First-principles data

| compound | space group | functional | remark | result |
|---|---|---|---|---|
| YCo₂Ir₃ | Cmmm | MACE-MPA-0 (machine-learned potential) | doubtful: the cell and its end members may not have kept one structure | E_mix (ref. YCo₅ and YIr₅, both P6/mmm) -52.95 meV atom⁻¹ |
| BeZn₄S₃Te₂ | R3m | PBEsol | - | calculated largest eigenvalue gap in the neighborhood of the Fermi level 0.437 eV; calculated highest occupied to lowest unoccupied eigenvalue gap 0.437 eV |